DFT results

gas-phase DEA reaction SiClI3 + e⁻ → SiClI2 + I⁻ by r2SCAN-D4//ωB97X-D3(BJ) (remark: not checked against measurements) => thermochemical threshold energy at 0 K -0.25 eV
gas-phase DEA reaction GeOF2 + e⁻ → GeF2 + O⁻ by r2SCAN-D4//ωB97X-D3(BJ) (remark: not checked against measurements) => thermochemical threshold energy at 0 K 1.57 eV